{"formula": "α-Al2O3", "case": "Zn(Al) center, charge 0, spin 1/2, about C1 symmetry, nucleus: Al with 6 O at 1.85 to 1.96 Å, 1.89 Å from the atom with the most spin", "xc": "PBEsol on HSE06 geometries", "remark": "not a gapped ground state in this method; the sign means little, as η is near 1", "²⁷Al quadrupolar coupling constant [MHz]": -1.72}
{"formula": "AlN", "case": "v(N)–H(i), charge -1, spin 1/2, about C1 symmetry, nucleus: Al with 4 N at 1.87 to 1.89 Å, 3.08 Å from the atom with the most spin", "xc": "PBEsol on HSE06 geometries", "²⁷Al quadrupolar coupling constant [MHz]": 0.96, "atomic spin population (Voronoi partitioning) [electrons]": 0.010}